DFT results

According to r²SCAN+rVV10, a surface Ti atom (bonded to 3 N, and to O and C of the adsorbate; 0.8 Å above the adsorbate-free surface's top heavy atom) beside intact adsorbed hexafluoroacetylacetone (enol) on (111) face of TiN with NH filling all positions of the missing next nitrogen layer (adsorption density 1.08 nm⁻²) (remark: an idealized termination; a bond of the surface opens) has a d_min(Ti–N) of 1.94 angstrom, a maximum Ti–N bond length of 2.01 angstrom, a Ti–O(ads) bond length of 1.91 angstrom and a Ti–C(ads) bond length of 2.10 angstrom.